Calculated properties

BEEF-vdW gives the (001) surface of orthorhombic ZrNiSi2 (space group Cmcm) (3.8 Å film) a calculated energy gap of 0.00 eV.
BEEF-vdW gives a neutral C interstitial in tetragonal CaTaGe (space group P4/nmm) (24-atom cell) a density of states within about 0.4 eV of the Fermi energy of 0.296 states/eV per atom.
r²SCAN+D3(BJ)+SOC predicts that a sheet of monoclinic CaCdI4 (space group C2/m) (2 layers) has a calculated energy gap of 2.64 eV.
GGA-PBEsol gives rhombohedral Cu4GaTe5 (space group R3m) a ΔHf of -0.06 eV atom⁻¹.
HISS gives a substitutional Nb impurity at the S site in tavorite LiFeSO4F (space group P-1) (1 in 4) a calculated energy separation between the highest filled and lowest empty states of 1.224 eV, a total spin magnetic moment of the cell of 1 μB and a largest local spin magnetic moment μ_spin of 4.216 μB.
HSE predicts that the (100) surface of orthorhombic TiV5 (space group Cmmm) (8.6 Å film) (remark: doubtful: it includes the strain energy of another functional's geometry) has a surface energy γ of 2.41 J/m².
GGA-PBEsol predicts that orthorhombic Ni5PdAgBi (space group Amm2) has a density of states within about 0.4 eV of the Fermi energy of 1.298 states/eV per atom, a spin polarisation near the Fermi level of -22.72 %, a Voigt–Reuss–Hill shear modulus of 52.71 GPa, a Young's modulus (Voigt–Reuss–Hill average) of 143.5 GPa, a largest local spin magnetic moment μ_spin of 0.256 μB and an alloy formation enthalpy from the P4/mmm parent compounds Pd6AgBi and Ni6AgBi of 19.28 meV/atom.
HSE gives the (100) surface of orthorhombic YB (space group Cmcm) (8.8 Å film) (remark: doubtful: it includes the strain energy of another functional's geometry) a surface energy γ of 1.73 J/m².
GGA-PBEsol gives neutral antisite Se on the Cd sublattice (site 3 of 3) in rhombohedral Cd5S4Se (space group R-3m) (30-atom cell) a density of states within about 0.4 eV of the Fermi energy of 0.083 states/eV per atom.
r²SCAN+rVV10 predicts that a substitutional Sb impurity at the Mn site in rhombohedral MnIn2GeO6 (space group R3) (1 in 4) (remark: doubtful: the moment doesn't fit the electron count, so bands are partly filled on this k-mesh) has a total spin magnetic moment of the cell of 15.01 μB and a largest local spin magnetic moment μ_spin of 4.285 μB.
r²SCAN predicts that the (100) surface of CuBiS2 (space group Fdd2) (3.8 Å film) has an electron affinity χ of 2.95 eV.
LDA predicts that the (11-20) surface of trigonal CsNaCd2Sb2 (space group P-3m1) (4.8 Å film) has a calculated Eg^dir of 0.795 eV.
HSE predicts that Zr3CuP (space group Cmcm) has a calculated energy gap of 0.00 eV.
r²SCAN gives a substitutional Co impurity at the Cu site in rhombohedral Y4RuCu2Zn (space group R-3m) (1 in 8) a substitution energy E_sub of 0.61 eV.
HSE predicts that Ca5MgS6 (space group C2/m) (remark: doubtful: it includes the strain energy of another functional's geometry) has a ΔHf of -2.15 eV atom⁻¹.
HSE03 gives the (110) surface of tetragonal Ti4IrCu (space group P4/mmm) (4.2 Å film) a density of states within about 0.2 eV of the Fermi energy of 0.923 states/eV per atom.